First-principles data

Calculations on the point defect Cr_Co (q = 0) in CoCrMgS4 (space group Imma) (pure-element reservoirs, 28-atom supercell) with GGA-PBEsol yield a formation enthalpy of -0.81 eV.
With PET-MAD-S 1.6 (machine-learned potential), we obtain for the point defect Va_Ge (q = 0) in GeSbV6 (space group Pm-3) (pure-element reservoirs, 32-atom supercell) a formation enthalpy of 4.97 eV.
With HSE, we obtain for a neutral Y vacancy (14-fold site) in Y3AlN (space group Cmcm) (30-atom cell, from the pure elements) (remark: doubtful: it includes the strain energy of another functional's geometry) a formation enthalpy of 2.89 eV.
With r2SCAN+rVV10, we obtain for the point defect S_Ni (q = 0) (site 2 of 2) in Cs2Ni3S4 (space group Fmmm) (pure-element reservoirs, 36-atom supercell) a formation enthalpy of 2.16 eV.
With HSE, we obtain for the point defect Sn_Au (q = 0) in AuSn3 (space group C2) (Sn-rich case, periodic cell with 32 atoms) (remark: doubtful: it includes the strain energy of another functional's geometry) a formation enthalpy of 1.03 eV.
Calculations on the point defect v_Ge (q = 0) (site 4 of 5) in Ge11Sn (space group C222) (Sn-rich case, periodic cell with 24 atoms) with HSE (remark: doubtful: it includes the strain energy of another functional's geometry) yield a formation enthalpy of 2.88 eV.
Calculations on the point defect v_N (q = 0) (next to 3 Ta and 3 W) in CN2TaW2 (space group P3m1) (pure-element reservoirs, 24-atom supercell) with LAK (remark: doubtful: it includes the strain energy of another functional's geometry) yield a formation enthalpy of 2.57 eV.
Calculations on the point defect v_S (q = 0) (next to 2 Mo and 1 Ta) in a sheet of Mo2S6Ta (pure-element reservoirs, 27-atom supercell) with GGA-PBEsol yield a formation enthalpy of 2.97 eV.